hafnium(IV) oxide [Pca21], migration of the B interstitial, polar orthorhombic, singly negative by HSE06 hybrid DFT → migration barrier along [1 0 0] 1.36 eV
Heusler AlNi2Sc(100) slab, terminated by half a plane of Ni over ScAl by r2SCAN meta-GGA → Ni surface-atom displacement along the outward normal, referenced to the slab center -0.27 Å
VBa2O4(001) slab [P21/c], terminated by Ba over O, from the bulk band edges by r2SCAN+U (remark: The ionisation energy lies outside the usual range, so it may be wrong) → IP 1.53 eV
ZnTiB2O6 [P21/c], O monovacancy, site 4e at 0.06 0.67 0.9 by HSE06 hybrid DFT (remark: further charges may be stable) → ε(2+/1+) − E_v 3.23 eV, E_c − ε(2+/1+) 1.16 eV, ε(1+/0) − E_v 3.78 eV, E_c − ε(1+/0) 0.61 eV
chalcopyrite GaInP2, antisite P on the In sublattice by r2SCAN with HSE06 band edges → ε(2+/1+) − E_v 0.75 eV, E_c − ε(2+/1+) 1.21 eV, ε(1+/0) − E_v 1.10 eV, E_c − ε(1+/0) 0.87 eV, ε(0/1-) − E_v 1.66 eV, E_c − ε(0/1-) 0.30 eV
1:2 ordered perovskite barium magnesium tantalum oxide(0001) slab, terminated by half a plane of Mg over Ba by r2SCAN meta-GGA → unoccupied surface-state depth (E_c − E_ss) 0.75 eV, half the trace of the surface stress tensor (tensile positive) -1.4 N/m
SnLa(001) slab [Cmcm], terminated by SnLa over SnLa by r2SCAN meta-GGA → surface energy per unit area 0.80 J/m2
orthorhombic VSmO3(001) slab, terminated by 2 O over O, from the bulk band edges by r2SCAN+U (remark: 4f levels left out) → IP 4.14 eV
SnCu3Cs2F12(0001) slab [R-3m], terminated by Cs over 3 F, from the bulk band edges by HSE06 hybrid DFT → IP 8.02 eV
Bi2SnLa4(001) slab [I-42d], terminated by half a plane of Bi over 2 La by r2SCAN+rVV10 → Bi surface-atom displacement along the outward normal, referenced to the slab center -0.14 Å
GaScSr2S5 [Cmc21], antisite Ga on the Sc sublattice by r2SCAN with HSE06 band edges → no. of unpaired electrons for defect charge +2 0.00, no. of unpaired electrons for defect charge +1 1, no. of unpaired electrons for defect charge 0 0.00, no. of unpaired electrons for defect charge -1 1, no. of unpaired electrons for defect charge -2 0.00
Cd2Ge2As3P [C2], Nd replacing Cd, in the growth that favours it most by r2SCAN+rVV10 with HSE06 band edges → E_form (E_F at midgap) 2.04 eV
SrB4O7 [Pmn21], (100) surface, ending in B over 2 O, from the bulk band edges by r2SCAN meta-GGA → conduction band minimum below the vacuum level 0.21 eV
Rb2Se3(010) slab [Cmc21], terminated by Se over 2 Se, from the bulk band edges by r2SCAN+rVV10 → conduction band minimum below the vacuum level 3.88 eV
elemental selenium [C2/m] by r2SCAN+rVV10 → monolayer thickness excluding van der Waals radii 1.76 Å, basal spacing of the crystal 4.06 Å, distance of closest approach between atoms of different layers 3.52 Å
Y2TeSe2 [Immm], antisite Te on the Se sublattice by r2SCAN+rVV10 with HSE06 band edges → ε(1+/0) − E_v 0.10 eV, E_c − ε(1+/0) 2.04 eV